First-principles data

We ran SevenNet-0 (machine-learned potential) on Ca5Au4Al (space group P4/mmm) and found that its enthalpy of formation is -0.7 eV per atom.
We ran rSCAN on Bi2Sn3P6 (space group No. 160) and found that its DOS within ~0.4 eV of EF is 0.253 states/eV per atom.
When CoNiAgCu (space group No. 25) (+1% uniaxial deformation along [001], cell otherwise fixed) is calculated with hybrid DFT (HSE06), the DOS within ~0.2 eV of EF is 0.311 states/eV per atom, the spin polarization near EF is -34.02 % and the maximum local spin moment is 2.192 μ_B.
We ran DD-PBE0 on C5FeO5 (space group No. 15) (under 1 GPa pressure) and found that its theoretical VBM–CBM gap is 6.6 eV.
We ran DFT (LDA) on NbCoNiAl (space group No. 216) (remark: doubtful) and found that its maximum local spin moment is 0.000 μ_B.
When NpBr3 (space group No. 176) ((0001) in-plane biaxial strain of +1.6%) is calculated with HSE03, the magnetization M is 1.0 μB per atom.
When BaCuIn (space group No. 12) is calculated with DFT (r2SCAN), the mass per unit volume is 6.171 g/cc, the mean nearest-neighbour (NN) spacing is 2.880 angstrom, the a-axis length is 12.05 angstrom, the unit cell dimension b is 4.497 angstrom, the cell parameter along the c axis is 7.682 angstrom and the interaxial angle β in the conventional cell is 125.3 °.
We ran MACE-MPA-0 (machine-learned potential) on Sr2TeSe2 (space group No. 139) (remark: without LO-TO splitting) and found that its highest Γ-point phonon frequency is 175 cm⁻¹.
We ran DFT (PBEsol) on CoPt5 (space group No. 123) (remark: doubtful) and found that its E_MAE (easy axis > 0) is 0.143 meV/atom and its uniaxial magnetocrystalline anisotropy constant Ku (positive for easy axis) is 1.596 MJ/m³.
When vacancy-ordered double perovskite Rb2PtCl6 (space group Fm-3m) (+0.5% biaxial strain in the (001) plane) is calculated with MS-PBEl (remark: doubtful: the result may have an error that comes from the set-up or the analysis), the conduction-band effective mass is 0.79 m_0.
We ran PET-MAD-S 1.6 (machine-learned potential) on Mg6Zn4CdSi (space group No. 65) (remark: without LO-TO splitting) and found that its highest Γ-point phonon frequency is 295 cm⁻¹.
We ran r2SCAN-L on Fe6BP2 (space group No. 189) (ferromagnetically ordered) and found that its magnetization M is 1.3 μB per atom.
We ran GFN1-xTB (tight binding) on gamma-CuI and found that its GH is 16.99 GPa, its aggregate Young's modulus Y (VRH) is 46.06 GPa, its elastic stiffness constant C11 is 66.54 GPa, its elastic stiffness constant C12 is 46.50 GPa and its elastic stiffness constant C44 is 24.20 GPa. In experiments on it, the C11 is 45.1 GPa (sphalerite), the C12 is 30.7 GPa (sphalerite) and the C44 is 18.2 GPa (sphalerite).
When Rh7Ag (space group No. 225) is calculated with DFT (r2SCAN), the a-axis length is 7.670 angstrom, the mass per unit volume is 12.19 g/cc, the mean nearest-neighbour (NN) spacing is 2.712 angstrom, the minimum distance from Rh to its nearest neighbors is 2.712 angstrom and the maximum first-shell bond length around rhodium is 2.712 angstrom.
When CaMgNiGa2 (space group P4/mmm) (at 3 GPa) is calculated with PET-MAD-S 1.6 (machine-learned potential), the V/N is 19 A^3/atom.
When Pd6CoAl2 (space group Fmmm) (-2% biaxial strain in the (001) plane) is calculated with DFT (PBEsol), the DOS within ~0.2 eV of EF is 0.840 states/eV per atom, the spin polarization near EF is -57.56 %, the maximum local spin moment is 1.708 μ_B, the E_strain is 7.953 meV/atom and the mean in-plane stress σ∥ (positive = tensile) is -4.896 GPa.